crystal & case & theory & remark & isotropic hyperfine coupling constant A_iso of the 14N nucleus with the most spin density, charge state +5 [MHz] \\
\hline
O-site N with added H close to the a-SiO2/a-InGaZnO4 interface & at a depth of 1.1 Å in amorphous InGaZnO4 from interface 2 & HSE06 & one site in one model; the passivant doesn't stay bonded at the defect; its depth differs with its charge; this method missed its lab check & 53.9 \\